Relaxed structures from a DFT study of Cd on Zn's site at the perfect screw dislocation in ZnTe (F-43m)

They can include metastable forms and reference structures, such as a clean host or a free molecule. Learned potentials proposed many of the starting structures, and made any amorphous part.

The defect in the dipole's cell (CdTe288Zn287, charge +1), relaxed in r2SCAN:
576
Lattice="22.9788 -21.1906 2.1604 22.2197 21.1906 -2.162 0 0 17.2967" pbc="T T T"
Zn 32.445 11.056 -1.021
Te 14.888 10.086 -0.876
Zn 14.903 7.436 -0.751
Zn 29.92 7.586 -0.773
Te 29.928 10.223 -0.788
Zn 17.389 10.963 -0.7
Te 17.385 13.608 -0.705
Zn 27.392 14.6 -0.667
Te 19.93 6.577 -0.558
Te 27.435 6.678 -0.571
Te 22.41 10.14 -0.601
Zn 24.901 11.051 -0.625
Te 24.896 13.7 -0.582
Zn 19.873 14.515 -0.581
Zn 22.417 7.493 -0.52
Zn 19.957 3.93 -0.361
Zn 27.444 4.04 -0.385
Te 19.853 17.162 -0.443
Zn 22.331 18.082 -0.394
Te 24.979 3.106 -0.292
Te 22.239 20.725 -0.112
Te 22.621 -0.465 0.07
Zn 17.653 0.377 0.067
Zn 25.078 0.472 0.06
Te 15.21 -0.552 0.158
Te 29.993 -0.423 0.173
Te 6.105 3.156 0.34
Zn 22.71 -3.109 0.351
Te 27.741 -3.943 0.462
Zn 38.784 3.898 0.495
Zn 15.229 -3.17 0.567
Zn 30.255 -3.091 0.576
Zn 8.553 4.102 0.644
Te 36.269 3.079 0.774
Te 8.592 6.724 0.769
Te 32.821 -7.49 0.868
Zn 12.744 -6.668 0.967
Te 12.741 -4.036 0.973
Zn 33.722 7.507 1
Te 11.113 10.145 1.028
Zn 35.338 -6.645 1.13
Te 35.331 -4.004 1.093
Zn 11.124 7.495 1.133
Te 33.712 10.155 1.099
Zn 13.625 10.989 1.249
Te 10.222 -7.486 1.251
Te 13.687 2.947 1.418
Te 31.193 6.73 1.368
Zn 28.664 11.096 1.399
Zn 16.125 14.474 1.449
Zn 37.836 -3.179 1.547
Zn 7.661 -3.082 1.544
Zn 31.154 4.111 1.503
Te 16.161 6.533 1.45
Te 18.651 10.088 1.48
Te 26.169 10.192 1.529
Te 28.667 13.742 1.467
Zn 16.172 3.871 1.646
Zn 18.655 7.438 1.579
Zn 26.17 7.547 1.592
Zn 21.142 10.999 1.556
Te 21.138 13.648 1.579
Zn 23.627 14.559 1.594
Te 5.149 -3.938 1.659
Te 23.686 6.63 1.655
Te 23.601 17.209 1.744
Te 21.24 3.058 1.838
Te 28.708 3.155 1.795
Zn 23.712 3.986 1.846
Te 37.869 -0.578 2.041
Te 7.421 -0.412 1.966
Zn 40.291 0.381 2.067
Zn 2.475 0.473 2.065
Zn 13.816 0.318 2.217
Zn 21.367 0.424 2.202
Te 18.912 -0.508 2.254
Te 26.326 -0.426 2.264
Zn 28.76 0.542 2.282
Zn 24.085 -17.203 2.444
Zn 9.681 0.696 2.447
Te 21.613 -18.133 2.451
Te 23.979 -3.979 2.537
Zn 18.968 -3.151 2.547
Zn 4.837 4.043 2.516
Te 24.061 -14.559 2.633
Zn 26.464 -3.072 2.585
Te 40.085 3.005 2.585
Zn 19.041 -13.738 2.708
Zn 26.545 -13.642 2.698
Zn 21.524 -10.184 2.728
Te 21.517 -7.535 2.702
Zn 24.006 -6.628 2.689
Te 16.493 -4.061 2.72
Te 16.548 -14.634 2.841
Te 19.033 -11.089 2.803
Te 26.546 -10.996 2.757
Te 29.046 -7.448 2.816
Zn 16.503 -6.701 2.831
Te 31.572 -3.918 2.806
Te 9.865 3.255 2.836
Zn 29.041 -10.095 2.89
Zn 14.01 -10.205 3.03
Zn 31.559 -6.577 2.984
Te 34.256 -0.479 2.95
Zn 35.019 3.989 3.039
Te 14.004 -7.562 3.095
Te 34.986 6.626 3.124
Zn 11.498 -3.091 3.166
Zn 34.102 -3.077 3.24
Te 36.597 -7.557 3.33
Zn 32.445 11.057 3.306
Te 11.642 -0.498 3.438
Te 12.391 6.58 3.351
Te 14.887 10.087 3.444
Zn 8.959 -6.576 3.46
Zn 12.436 3.928 3.467
Te 29.928 10.225 3.538
Te 8.97 -3.918 3.633
Te 32.462 3.268 3.638
Zn 14.903 7.437 3.572
Zn 29.92 7.588 3.557
Zn 17.389 10.958 3.625
Te 17.388 13.603 3.621
Te 39.098 -4.081 3.717
Te 22.41 10.14 3.723
Zn 24.902 11.051 3.7
Te 24.897 13.7 3.742
Zn 19.876 14.512 3.743
Zn 27.392 14.6 3.658
Te 19.93 6.577 3.766
Te 27.435 6.68 3.755
Zn 22.417 7.493 3.805
Zn 41.57 -3.156 3.893
Zn 3.867 -3.072 3.861
Te 17.482 3.003 3.872
Zn 27.443 4.043 3.943
Te 19.857 17.159 3.882
Zn 22.334 18.079 3.931
Zn 32.296 0.701 3.975
Te 24.979 3.107 4.034
Zn 19.957 3.93 3.963
Te 41.533 -0.514 4.203
Te 3.73 -0.426 4.189
Zn 36.42 0.32 4.23
Zn 43.981 0.426 4.25
Zn 6.166 0.542 4.184
Te 22.25 20.723 4.219
Te 22.62 -0.464 4.396
Zn 17.653 0.377 4.392
Zn 25.075 0.473 4.389
Te 15.21 -0.552 4.482
Te 30.039 -0.409 4.486
Te 25.352 -18.083 4.582
Zn 20.338 -17.254 4.653
Te 20.233 -4.023 4.721
Zn 22.711 -3.107 4.676
Te 6.105 3.156 4.664
Te 20.31 -14.607 4.846
Zn 22.796 -13.693 4.808
Te 27.752 -3.935 4.784
Zn 38.769 3.872 4.811
Te 27.811 -14.509 4.861
Te 22.79 -11.045 4.885
Zn 25.28 -10.136 4.911
Te 25.277 -7.487 4.865
Zn 20.254 -6.67 4.863
Zn 15.229 -3.17 4.892
Zn 30.265 -3.081 4.899
Zn 15.29 -13.74 5.046
Zn 17.772 -10.217 4.983
Te 17.766 -7.572 4.983
Zn 27.772 -6.588 4.951
Te 36.283 2.949 5.049
Zn 8.553 4.102 4.968
Zn 30.296 -13.606 5.066
Te 30.306 -10.968 5.077
Te 8.592 6.723 5.093
Te 15.272 -11.093 5.161
Te 32.821 -7.489 5.191
Zn 32.824 -10.14 5.307
Zn 12.744 -6.667 5.292
Te 12.741 -4.035 5.297
Zn 33.719 7.518 5.34
Te 35.339 -4.028 5.437
Te 11.112 10.144 5.351
Te 33.711 10.162 5.431
Zn 35.342 -6.662 5.461
Zn 11.123 7.495 5.457
Te 10.222 -7.485 5.576
Zn 13.628 10.981 5.575
Te 13.687 2.946 5.742
Te 31.192 6.728 5.696
Zn 28.664 11.095 5.725
Zn 31.156 4.106 5.833
Te 16.16 6.533 5.773
Te 18.652 10.085 5.804
Te 28.667 13.742 5.793
Zn 16.124 14.48 5.768
Zn 37.832 -3.174 5.861
Zn 7.661 -3.082 5.868
Zn 18.655 7.435 5.903
Zn 26.17 7.547 5.919
Te 26.169 10.192 5.855
Zn 21.143 10.998 5.881
Te 21.139 13.647 5.903
Zn 23.628 14.558 5.919
Te 5.149 -3.938 5.983
Zn 16.171 3.87 5.97
Te 23.685 6.63 5.98
Te 28.709 3.154 6.12
Te 23.602 17.207 6.069
Te 21.24 3.059 6.163
Zn 23.712 3.987 6.172
Te 37.815 -0.557 6.285
Te 7.42 -0.413 6.29
Zn 40.257 0.378 6.377
Zn 2.483 0.474 6.392
Zn 13.815 0.317 6.541
Zn 21.367 0.424 6.528
Te 18.912 -0.507 6.579
Te 26.34 -0.425 6.583
Zn 28.78 0.539 6.595
Te 21.619 -18.131 6.777
Zn 24.089 -17.201 6.769
Zn 9.681 0.695 6.771
Zn 4.839 4.043 6.841
Te 23.983 -3.979 6.86
Zn 18.968 -3.15 6.871
Zn 26.469 -3.071 6.907
Te 40.079 3.002 6.907
Te 24.063 -14.557 6.958
Zn 19.034 -13.748 7.033
Zn 26.547 -13.641 7.023
Te 21.518 -7.537 7.026
Zn 24.007 -6.628 7.013
Te 16.493 -4.06 7.045
Te 19.031 -11.096 7.127
Te 26.547 -10.995 7.082
Zn 21.522 -10.187 7.052
Te 29.047 -7.448 7.141
Te 31.571 -3.92 7.131
Te 16.542 -14.655 7.164
Zn 29.042 -10.095 7.215
Zn 16.503 -6.7 7.157
Te 9.865 3.255 7.16
Zn 31.559 -6.578 7.308
Te 34.236 -0.489 7.28
Zn 35.039 3.931 7.325
Zn 14.01 -10.203 7.357
Te 14.004 -7.561 7.42
Te 34.991 6.583 7.434
Zn 11.498 -3.091 7.491
Zn 34.1 -3.081 7.571
Zn 32.443 11.058 7.635
Te 36.601 -7.567 7.658
Te 12.39 6.579 7.675
Zn 8.959 -6.576 7.785
Te 11.641 -0.499 7.762
Zn 12.435 3.926 7.791
Te 14.888 10.083 7.77
Zn 14.903 7.434 7.896
Zn 29.921 7.582 7.884
Te 29.927 10.221 7.864
Zn 17.389 10.957 7.947
Te 17.388 13.602 7.939
Te 39.097 -4.072 8.029
Te 8.969 -3.918 7.958
Te 32.47 3.253 7.961
Te 22.409 10.14 8.049
Zn 24.9 11.051 8.025
Zn 27.391 14.6 7.983
Te 19.929 6.577 8.091
Te 27.435 6.678 8.08
Zn 22.416 7.493 8.129
Te 24.896 13.7 8.067
Zn 19.875 14.513 8.066
Zn 41.571 -3.156 8.215
Zn 3.868 -3.072 8.186
Te 17.48 3.004 8.196
Te 19.855 17.159 8.205
Zn 32.294 0.689 8.331
Zn 19.956 3.93 8.288
Zn 27.445 4.04 8.27
Zn 22.333 18.079 8.254
Te 24.98 3.106 8.358
Te 41.517 -0.514 8.511
Te 3.733 -0.427 8.516
Zn 36.41 0.317 8.523
Zn 6.168 0.541 8.509
Te 22.243 20.723 8.539
Zn 43.969 0.424 8.567
Te 22.626 -0.464 8.718
Zn 17.652 0.377 8.716
Zn 25.085 0.471 8.709
Te 15.209 -0.552 8.806
Te 30.031 -0.416 8.813
Te 25.354 -18.083 8.907
Zn 20.334 -17.259 8.976
Te 20.233 -4.025 9.044
Zn 22.711 -3.108 8.998
Te 6.105 3.155 8.989
Zn 22.794 -13.695 9.132
Te 27.75 -3.938 9.108
Zn 38.766 3.867 9.134
Te 20.308 -14.611 9.17
Te 27.811 -14.51 9.186
Te 22.788 -11.047 9.21
Zn 25.278 -10.137 9.235
Te 25.275 -7.489 9.189
Zn 20.253 -6.672 9.186
Zn 15.229 -3.17 9.216
Zn 30.264 -3.086 9.224
Zn 17.769 -10.223 9.307
Te 17.765 -7.576 9.306
Zn 27.77 -6.591 9.275
Zn 8.553 4.1 9.292
Zn 15.284 -13.754 9.366
Zn 30.296 -13.607 9.391
Te 30.305 -10.97 9.401
Te 36.283 2.939 9.372
Te 8.592 6.722 9.417
Te 15.269 -11.104 9.484
Te 32.82 -7.493 9.515
Zn 32.823 -10.143 9.631
Zn 12.743 -6.668 9.618
Te 12.74 -4.036 9.622
Zn 33.724 7.494 9.651
Te 11.112 10.14 9.675
Te 33.712 10.145 9.749
Zn 35.341 -6.672 9.787
Te 35.341 -4.04 9.761
Zn 11.123 7.492 9.781
Te 10.221 -7.484 9.903
Zn 13.627 10.976 9.9
Te 31.196 6.714 10.02
Zn 28.662 11.096 10.048
Te 13.687 2.946 10.066
Te 16.16 6.533 10.099
Te 18.649 10.089 10.13
Te 28.666 13.742 10.117
Zn 16.125 14.469 10.087
Zn 37.831 -3.182 10.179
Zn 7.661 -3.082 10.193
Zn 31.166 4.089 10.16
Zn 18.654 7.438 10.228
Zn 26.168 7.546 10.242
Te 26.167 10.192 10.179
Zn 21.141 10.999 10.205
Te 21.137 13.648 10.228
Zn 23.626 14.559 10.243
Te 5.149 -3.938 10.308
Zn 16.171 3.871 10.295
Te 23.684 6.63 10.304
Te 28.712 3.149 10.445
Te 23.6 17.208 10.393
Te 21.239 3.058 10.486
Zn 23.711 3.986 10.495
Te 37.818 -0.564 10.569
Te 7.421 -0.413 10.615
Zn 40.258 0.375 10.696
Zn 2.477 0.472 10.715
Zn 21.367 0.423 10.848
Te 18.912 -0.509 10.901
Te 26.34 -0.427 10.909
Zn 13.815 0.318 10.866
Zn 28.782 0.535 10.925
Te 21.615 -18.133 11.101
Zn 24.086 -17.203 11.093
Zn 9.681 0.695 11.097
Te 23.979 -3.981 11.184
Zn 18.967 -3.152 11.194
Zn 26.464 -3.073 11.229
Te 40.075 2.998 11.232
Zn 4.836 4.041 11.165
Te 24.061 -14.559 11.282
Zn 26.544 -13.643 11.347
Te 21.516 -7.539 11.35
Zn 24.004 -6.63 11.336
Zn 19.031 -13.751 11.357
Te 26.545 -10.998 11.406
Zn 21.519 -10.189 11.376
Te 16.492 -4.063 11.368
Te 16.539 -14.66 11.488
Te 19.028 -11.099 11.451
Zn 29.04 -10.098 11.539
Te 29.045 -7.451 11.464
Zn 16.502 -6.703 11.48
Te 31.57 -3.923 11.455
Te 9.865 3.255 11.485
Zn 31.557 -6.581 11.632
Te 34.231 -0.493 11.56
Zn 14.008 -10.21 11.679
Te 14.003 -7.567 11.743
Zn 35.031 3.925 11.657
Zn 11.498 -3.091 11.815
Te 34.991 6.577 11.757
Zn 34.103 -3.084 11.888
Te 36.6 -7.574 11.984
Te 12.39 6.579 12
Zn 32.444 11.055 11.95
Zn 8.958 -6.574 12.11
Te 11.642 -0.499 12.087
Zn 12.436 3.927 12.116
Te 14.887 10.085 12.097
Zn 14.903 7.435 12.222
Zn 29.919 7.584 12.2
Te 29.927 10.221 12.184
Te 39.099 -4.086 12.342
Te 8.969 -3.917 12.282
Te 32.471 3.228 12.295
Zn 17.388 10.963 12.274
Zn 24.9 11.051 12.349
Te 17.384 13.608 12.269
Zn 27.39 14.6 12.307
Te 19.929 6.577 12.415
Te 27.434 6.677 12.402
Te 22.409 10.141 12.372
Te 24.895 13.7 12.391
Zn 19.873 14.514 12.391
Zn 41.568 -3.157 12.538
Zn 3.866 -3.072 12.511
Te 17.481 3.003 12.521
Zn 22.416 7.493 12.453
Te 19.851 17.161 12.53
Zn 19.956 3.93 12.611
Zn 27.445 4.038 12.591
Zn 22.33 18.08 12.579
Zn 32.331 0.656 12.722
Te 24.979 3.106 12.681
Te 41.513 -0.516 12.833
Te 3.73 -0.426 12.839
Zn 36.41 0.291 12.803
Zn 6.165 0.541 12.834
Zn 43.965 0.421 12.89
Te 22.239 20.723 12.862
Te 22.62 -0.466 13.04
Zn 17.653 0.377 13.039
Zn 25.076 0.471 13.028
Te 15.21 -0.553 13.13
Te 30.036 -0.42 13.143
Te 25.351 -18.085 13.232
Zn 20.33 -17.261 13.3
Zn 22.71 -3.11 13.322
Te 6.104 3.155 13.313
Te 20.231 -4.026 13.368
Te 27.742 -3.943 13.43
Te 20.305 -14.613 13.494
Te 27.809 -14.512 13.51
Zn 22.791 -13.697 13.456
Te 22.785 -11.049 13.534
Te 25.271 -7.492 13.513
Zn 20.252 -6.674 13.51
Zn 15.229 -3.171 13.539
Zn 30.253 -3.09 13.543
Zn 38.761 3.865 13.46
Zn 17.767 -10.225 13.631
Zn 25.276 -10.14 13.559
Te 17.764 -7.578 13.63
Zn 27.766 -6.595 13.597
Zn 8.553 4.101 13.617
Zn 15.283 -13.757 13.689
Zn 30.295 -13.611 13.714
Te 30.303 -10.974 13.725
Te 36.283 2.924 13.698
Te 8.592 6.723 13.742
Te 15.268 -11.107 13.808
Te 32.815 -7.5 13.839
Zn 12.743 -6.669 13.94
Te 12.741 -4.037 13.945
Zn 32.821 -10.148 13.954
Zn 33.72 7.507 13.965
Te 11.112 10.143 14
Zn 35.335 -6.679 14.109
Te 35.334 -4.049 14.081
Zn 11.123 7.494 14.106
Te 33.711 10.154 14.069
Te 10.221 -7.487 14.223
Zn 13.626 10.983 14.226
Te 31.192 6.724 14.338
Te 13.687 2.946 14.391
Te 16.161 6.533 14.424
Zn 28.663 11.095 14.37
Te 28.666 13.742 14.44
Zn 16.122 14.485 14.419
Zn 37.834 -3.209 14.487
Zn 7.66 -3.081 14.517
Zn 31.161 4.103 14.47
Te 18.65 10.089 14.453
Te 26.168 10.192 14.502
Zn 21.142 10.999 14.529
Te 5.148 -3.938 14.632
Zn 16.171 3.871 14.619
Te 23.685 6.63 14.628
Zn 18.654 7.438 14.552
Zn 26.17 7.546 14.565
Te 21.137 13.649 14.552
Zn 23.626 14.559 14.567
Te 23.6 17.209 14.717
Te 37.808 -0.605 14.842
Te 21.239 3.058 14.81
Te 28.711 3.15 14.767
Zn 23.711 3.986 14.818
Te 7.42 -0.412 14.939
Zn 40.234 0.365 15.014
Zn 2.475 0.472 15.039
Te 18.912 -0.509 15.226
Te 26.325 -0.429 15.229
Zn 13.816 0.317 15.189
Zn 21.367 0.423 15.173
Zn 28.762 0.531 15.237
Te 21.61 -18.136 15.426
Zn 24.082 -17.206 15.418
Zn 9.681 0.695 15.42
Te 23.977 -3.982 15.509
Zn 18.968 -3.152 15.519
Zn 4.837 4.042 15.489
Te 24.058 -14.562 15.606
Zn 26.463 -3.075 15.554
Te 40.064 2.993 15.56
Zn 19.03 -13.752 15.681
Zn 26.542 -13.647 15.671
Te 26.541 -11.002 15.73
Zn 21.518 -10.19 15.701
Te 21.515 -7.54 15.674
Zn 24.003 -6.632 15.661
Te 16.492 -4.062 15.692
Te 34.049 -0.517 15.736
Te 16.537 -14.661 15.812
Te 19.028 -11.1 15.775
Te 29.033 -7.462 15.789
Zn 16.502 -6.702 15.803
Te 31.537 -3.953 15.776
Te 9.865 3.255 15.809
Zn 29.035 -10.106 15.863
Zn 14.009 -10.207 16.001
Zn 31.545 -6.604 15.957
Zn 35.037 3.953 15.961
Te 14.004 -7.564 16.067
Zn 11.498 -3.091 16.138
Te 34.986 6.602 16.073
Zn 34.05 -3.096 16.181
Te 36.599 -7.564 16.31
Te 12.391 6.58 16.324
Zn 8.959 -6.576 16.432
Te 11.642 -0.499 16.41
Zn 12.436 3.927 16.44
Te 8.97 -3.918 16.605
Te 32.467 3.266 16.611
Te 39.089 -4.066 16.682
Zn 3.866 -3.072 16.834
Te 17.481 3.003 16.845
Zn 41.565 -3.155 16.864
Zn 32.215 0.709 16.911
Te 41.503 -0.512 17.155
Te 3.73 -0.426 17.162
Cd 36.285 0.326 17.203
Zn 43.959 0.422 17.213
Zn 6.165 0.542 17.157
Te 25.352 -18.084 17.555
Zn 20.322 -17.266 17.626
Te 20.232 -4.025 17.692
Te 20.304 -14.615 17.818
Te 27.81 -14.51 17.834
Zn 22.79 -13.699 17.78
Te 25.271 -7.492 17.838
Zn 20.253 -6.672 17.834
Te 22.785 -11.05 17.858
Zn 25.276 -10.14 17.884
Zn 27.766 -6.595 17.924
Zn 15.284 -13.749 18.012
Zn 30.296 -13.607 18.039
Te 30.306 -10.969 18.05
Zn 17.769 -10.221 17.954
Te 17.765 -7.574 17.954
Te 15.269 -11.099 18.131
Zn 32.825 -10.14 18.28
